| Compound | Space group | System | Functional | Remark | Result |
|---|---|---|---|---|---|
| gas-phase reaction Se(OEt)2 + NH3 → Se(NH2)(OEt) + EtOH | - | - | transition-state theory on r²SCAN-D4//PBE0-D3(BJ) | not checked against measurements; the barrier from the reactants' complex may be much higher | log10(k_obs/s⁻¹) under pseudo-first-order conditions, 100 Pa co-reactant, 200 °C -10.7; log10(k_obs/s⁻¹) under pseudo-first-order conditions, 100 Pa co-reactant, 300 °C -8.5; log10(k_obs/s⁻¹) under pseudo-first-order conditions, 100 Pa co-reactant, 400 °C -6.9 |
| rhodium aluminide (RhAl) | Pm-3m | freestanding 0.63-nm-thick (110)-oriented thin film, 3 layers of atoms, upper face decorated with ordered nitrogen adatoms (8 nm⁻²), J ∥ [001], T = 300 K | r2SCAN | not checked against measurements; magnetic here, unlike the bulk, perhaps spuriously; functionals differ widely on its moments; the adsorbed layer is unstable against desorbing as molecules | width-normalized ballistic conductance at ΔE_F = -0.2 eV 6.77 G₀/nm; width-normalized ballistic conductance at ΔE_F = -0.1 eV 6.28 G₀/nm; width-normalized ballistic conductance at ΔE_F = +0.1 eV 5.92 G₀/nm; width-normalized ballistic conductance at ΔE_F = +0.2 eV 5.66 G₀/nm |
| two-atom system of uncharged C and Cu in free space | - | head-on approach along the lowest potential curve found, at the stated c.m. energy | scalar-relativistic Hartree-Fock | not checked against measurements | internuclear separation at closest approach for E = 1000 eV 0.3471 Å; internuclear separation at closest approach for E = 3000 eV 0.2143 Å |
| two-atom system of uncharged Zr and Tl in free space | - | CM-frame energies, classical scattering off the repulsive wall of the lowest electronic state found | scalar-relativistic Hartree-Fock | not checked against measurements | momentum-transfer cross section at 100 eV 5.71 Å²; momentum-transfer cross section at 300 eV 3.59 Å²; momentum-transfer cross section at 1000 eV 2.06 Å²; momentum-transfer cross section at 3000 eV 1.14 Å² |
| gas-phase reaction SnCl2(NMe3) → SnCl2 + NMe3 | - | - | PBE0-D3(BJ) | not checked against measurements | BDE at 298 K 109.3 kJ/mol; reaction entropy at 298 K and 1 bar 163 J/(mol K) |
| indium gallium zinc oxide (InGaZnO4) | P2/m | F(i)-F(i) associate, Ga and Zn ordered in rows, charge -1, spin 1/2, about Cs symmetry, nucleus: Ga with 1 F at 1.89 Å and 5 O at 1.91 to 2.11 Å, 1.91 Å from the atom with the most spin, mean of 2 alike | DD-PBE0 on HSE06 geometries | this charge is never the stable one | ⁶⁹Ga nuclear quadrupole coupling eQV_zz/h -23.7 MHz; integrated spin magnetization in the atom's Voronoi volume -0.007 electrons |
| SiO2(101) surface in the α-cristobalite phase with a silanol number of 4.9 OH/nm² (single silanols) | - | etch step (*CH2)(*O)2SiF + HF(g) + H2O(g) → (*CH2)(*O)SiF2 + *OH + H2O(g) (HF breaking the Si-O back bond, with H2O as the proton's relay; CH2 in place of one of the site's O neighbours), supercell cross-section 1.63 nm² | HSE06-D3(BJ)//r²SCAN+rVV10 with a CCSD(T) cluster correction | not checked against measurements | ΔE_ads of the co-adsorbed reactant pair (negative if favorable) -1.18 eV; overall reaction energy (isolated reactants to isolated products) 0.28 eV; energy change on forming the adsorbed products from the separated reactants -0.18 eV |
| second transition state in the aqueous cleavage of the Sn-O bond of Sn(OH)3-OSn(OH)2CH3 (a cluster model of a tin-oxo resist) by HF with H3O⁺ | - | 3 further explicit waters, etchant at 1 mol/L, its parts already together, a path on which the metal first binds the new group; at this point: 2 H transfers | ωB97M-V/SMD//B3LYP-D4 | - | Sn-O WBO (bond to leaving group) 0.51; intrinsic atomic orbital (IAO) charge on the Sn center 1.98 e; intrinsic atomic orbital (IAO) charge of the departing oxygen -0.97 e |
| two-atom system of uncharged Cr and Tc in free space | - | lowest-energy state found, with respect to the isolated atoms | scalar-relativistic Hartree-Fock | not checked against measurements | two-body interaction energy at 0.6 Å separation 963.9 eV; two-body interaction energy at 0.7 Å separation 531.8 eV; two-body interaction energy at 0.8 Å separation 296.3 eV; two-body interaction energy at 0.9 Å separation 171.4 eV; two-body interaction energy at 1 Å separation 102.6 eV; two-body interaction energy at 1.1 Å separation 63.28 eV |
| Σ7 (111) twist grain boundary in rock-salt MgO | - | - | r2SCAN | - | maximum interstitial hole radius (hole center to nearest nucleus) 1.88 Å |
| diamond cubic elemental silicon | - | Ga(Si)-Sn(Si) associate, charge 0, spin 1/2, about C3v symmetry, nucleus: Si with 4 Si at 2.35 to 2.36 Å, 3.87 Å from the atom with the most spin, mean of 3 alike | HSE06 | probably depends on the cell's size | integrated spin magnetization in the atom's Voronoi volume 0.028 electrons; site-projected net spin of s character (PAW sphere) 0.001 electrons; N_p↑ − N_p↓ in the atom's PAW sphere 0.012 electrons; d-orbital spin population in the atom's PAW sphere 0.001 electrons |
| amorphous oxide with a metal composition of In:Ga:Zn = 1:2:1 | - | In atom (bonded to 5 O and 1 H; to 5 O without the defect; 2.13 Å from the defect) at interstitial H (charge -1; as H on metal; nearest metals Ga at 1.7 Å, In at 2.1 Å, In at 2.4 Å, Zn at 2.8 Å and In at 3.0 Å) | r2SCAN | such values missed their lab check, which had only other elements; a learned potential made the glass; usually not the lowest form at this charge; includes a lasting rearrangement of the glass; the sign means little, as η is near 1 | C_Q (e²qQ/h) of ¹¹⁵In -219 MHz; electric field gradient asymmetry parameter 0.97 |
| amorphous In-Ga-O with In:Ga = 1:1 | - | O atom (bonded to 1 In and 2 Ga; 3.18 Å from the defect) at an O vacancy holding one H (charge -1; as H on metal; the missing O was bonded to 1 In and 2 Ga; nearest metals Ga at 1.9 Å, Ga at 2.1 Å, In at 2.2 Å, In at 3.5 Å and Ga at 3.7 Å) | LAK on r²SCAN geometries | such values missed their lab check; a learned potential made the glass; metals trap two of the electrons, and in HSE06 such forms are almost never as stable as charge +1 | nuclear quadrupole coupling constant C_Q of ¹⁷O 4.19 MHz |
| Ge DB backed by three Ge atoms near the Ge(001)/Al2O3 interface | - | 0.7 Å into the Ge from interface 1, the upper (001) face of Ge against Al2O3, total charge 0, reaction: Ge• + H2O → Ge-OH + H | HISS + transition-state theory with a kT/h prefactor | one path at one site in one model; the released atom ends up bonded, not free; not checked against measurements | log10 k_r (s⁻¹, ZPE-corrected, T = 125 °C) 4.3; log10 k_r (s⁻¹, ZPE-corrected, T = 400 °C) 8.0 |
| two-atom system of uncharged Al and Mn in free space | - | head-on approach along the lowest potential curve found, at the stated c.m. energy | scalar-relativistic LDA | not checked against measurements | internuclear separation at closest approach for E = 1000 eV 0.4341 Å; internuclear separation at closest approach for E = 3000 eV 0.2861 Å |
| two-atom system of uncharged Si and Mn in free space | - | head-on approach along the lowest potential curve found, at the stated c.m. energy | scalar-relativistic PBE0 | not checked against measurements | internuclear separation at closest approach for E = 1000 eV 0.4462 Å; internuclear separation at closest approach for E = 3000 eV 0.2944 Å |
| α-germanium(II) telluride | R3m | Mn(i) | r²SCAN+rVV10 | a lower state may be missing | unpaired-electron count n_unp at a net charge of +2 5; unpaired-electron count n_unp at a net charge of +1 4; on-site magnetic moment of Mn in the +2 charge state, integrated over the PAW sphere 4.07 Bohr magnetons; on-site magnetic moment of Mn in the +1 charge state, integrated over the PAW sphere 3.82 Bohr magnetons |
| rutile TiO2 supercell (8 formula units) containing 1 oxygen vacancy and 2 Y substituting for Ti | - | lowest in energy of the configurations sampled, (110) film fully strained on IrO2, Cm structure, undistorted rutile axes a ≤ b, monodomain at 0 K with strain held fixed | r²SCAN+rVV10 with PBEsol's Born charges and ε∞ | this method missed its lab check; the rutile cell is partly reconstructed; functionals disagree on how polar it is; for one orientation of the dopants; the cell is polar, so this may be a frozen ferroelectric's response; r2SCAN+rVV10 missed a lab check of how strain shifts anatase's soft mode; undoped rutile TiO2 comes out much too soft | P_ind normal to the film (E = 1 MV/cm, softer sense) 1.32 μC cm⁻²; out-of-plane energy storage density at 1 MV/cm (softer polarity) 0.65 J/cm³ |
| Ge(001) 2×1 surface without co-adsorbates | - | reaction In(CH3)2* → InCH3* + CH3* (decomposition of an adsorbed fragment; the group's CH3 moves to a surface Ge atom that is bonded to its site, and its In atom bonds to a surface Ge atom that is two bonds from its site) at neighbouring atoms of two dimers in one row (Ge-In(CH3)2 and Ge-CH3), periodic surface cell, 2.56 nm² | r²SCAN+rVV10 | the surface rearranged as it relaxed | zero-point energy difference between transition state and initial state -0.02 eV; ΔE_ZPE of the reaction 0.03 eV |
| antipolar Pbca polymorph of ZrO2 co-substituted with yttrium (12.5% of metal sites) and titanium (6.25% of metal sites) and compensated by oxygen vacancies (3.12% of oxygen sites) | - | 0 GPa, Zr26Y4Ti2O62 quasirandom supercell, single configuration | r²SCAN+rVV10 | - | V per cation 34.16 Å^3 |
| hydroxylated (-111) face of monoclinic-phase ZrO2 bearing 4.5 bridging OH groups per square nanometer | - | C atom (bonded to O and Mo; one of 6 alike) of intact adsorbed Mo(CO)6, surface coverage 0.75 nm⁻² | PBEsol ΔSCF on r²SCAN+rVV10 geometries | not checked against measurements; less sure, as electrons probably drifted into a level that the hole pulls down | core-level C 1s binding-energy shift (relative to C bonded to O and Mo in gaseous hexacarbonylmolybdenum) -0.67 eV |
| gaseous Hf(SiH3)Cl3 | - | name: trichloro(silyl)hafnium | ωB97M-V//ωB97X-D3(BJ) | - | Hf-centred 5d character of the orbital holding the additional electron in the structurally relaxed anion 68 %; Hf-centred 6s character of the orbital holding the additional electron in the structurally relaxed anion 8 %; Cl-centred 3p character of the orbital holding the additional electron in the structurally relaxed anion 8 %; weight of the relaxed anion's excess-electron orbital outside the span of the occupied free-atom shells 11 %; r.m.s. radius of the attached electron's orbital in the geometry-optimised anion 1.8 Å |
| gaseous Fe(chd)(CO)2 | - | name: dicarbonyl(1,3-cyclohexadiene)iron | B2GP-PLYP-D3(BJ)//ωB97X-D3(BJ) | not checked against measurements; the double hybrid and the other functionals disagree; a ground state's spin is unsure; spin-contaminated | first vertical ionization energy 8.16 eV; adiabatic electron affinity (AEA) 0.86 eV |
| quartz-type germanium(IV) oxide | - | Zn(i), using elemental reference phases for the atomic chemical potentials | r²SCAN with HSE06 band edges | a lower state may be missing; not checked against measurements | formation energy with the Fermi level at midgap -0.97 eV; q minimizing the formation energy E_f(q) at E_F = E_g/2 above the VBM 2 e |